formula	symmetry	functional	remark	result
LaFeNiSi2	I-4m2	r2SCAN	-	largest spin magnetic moment in an atom-centered sphere 2.25 μB
SrSn2Se3	Pmc21	r2SCAN+rVV10	-	n(Sn 5s) per atom summed over filled states 1.8; occupied Sn 5s band centre relative to the VBM -6.16 eV; n(Sn 5p) per atom summed over filled states 1.8; n(Se 4p) per atom summed over filled states 4.8; occupied Se 4p band centre relative to the VBM -2.90 eV
Hf2V3Ru	P6_3/mmc	r2SCAN	-	maximum ρλ over the transport axes 34.1 ×10⁻¹⁶ Ω m²
Ba(SH)I	P6_3mc	r2SCAN+rVV10	-	E_above_hull 76 meV per atom; atomisation energy per atom 3.75 eV/atom; density 3.73 g/cm3; E_form (SOC) -1.470 eV/atom
Ca6Ge2O	Fm-3m	r2SCAN	-	compression modulus 46 GPa
Ca4N2Te	Cmcm	r2SCAN	-	avg. Bader vol. (Ca) 14.3 Å^3; avg. Bader vol. (N) 23.5 Å^3; avg. Bader vol. (Te) 44.5 Å^3
Sr6RhPt	P-31c	r2SCAN	-	real part of the relative permittivity at 633 nm -5.4; imaginary part of the dielectric constant at a wavelength of 633 nm 8.5
Cu3InS4	I-42m	r2SCAN	-	shear modulus of elasticity 21.7 GPa; Young's modulus 59.9 GPa; Poisson's ratio 0.38; density 4.70 g/cm3; bulk modulus 82.2 GPa; universal anisotropy index (5G_V/GR + KV/KR − 6) 1.6
Ti5Pd	P4/mmm	r2SCAN	metallic, and in good metals electrons carry most of the heat	bulk-to-shear modulus ratio 3.34; longitudinal elastic wave velocity (vl) 5.35 km/s; transverse speed of sound 2.47 km/s; vm 2.79 km/s; ΘD 324 K; lower limit of lattice thermal conductivity 0.88 W m⁻¹ K⁻¹
Ba3NbAs3O	Pnma	r2SCAN+rVV10	-	electron band mass 1.20 m0
VSbF10	P-1	r2SCAN+rVV10	-	elastic constant C11 44.7 GPa; elastic constant C12 11.7 GPa; elastic constant C13 3.6 GPa; elastic constant C22 26.9 GPa; elastic constant C23 6.4 GPa; elastic constant C33 27.0 GPa
CsAlP2Se7	C2	r2SCAN+rVV10	-	formation energy -0.6 eV/atom
Tl2TaBr4Cl2	C2/m	r2SCAN+rVV10	-	electron band mass 5.00 m0
C16H13IN2O	P-1	r2SCAN+rVV10	-	n(N 2p) per atom summed over filled states 3.5; occupied N 2p band centre relative to the VBM -3.88 eV; n(I 5p) per atom summed over filled states 4.9; occupied I 5p band centre relative to the VBM -1.57 eV
Cs2NaYSb2	Ibam	r2SCAN+rVV10	-	calculated Eg 1.5 eV
RbLa(SO4)2	P2/c	r2SCAN shifted to the HSE06 gap	-	RI (long-wavelength limit) 1.57; high-frequency relative permittivity 2.48; 589 nm refractive index 1.59; birefringence Δn at long wavelengths 0.034; birefringence at 589 nm 0.035; Abbe number 82